Calculated properties

| Formula | Case | Theory | Smallest bond length between C of the adsorbate and Ru of the surface [Å] | Smallest bond length between O of the adsorbate and Ru of the surface [Å] | Maximum C-H bond length within the adsorbate [Å] | Internal C-O bond length of the adsorbate [Å] | Internal O-H bond length of the adsorbate [Å] |
|---|---|---|---|---|---|---|---|
| CH2OH adsorbed on Ru(0001) precovered with 1.3 (Cp) per nm² | 1.59 nm² cell | rev-vdW-DF2 | 2.14 | 2.27 | 1.15 | 1.48 | 0.98 |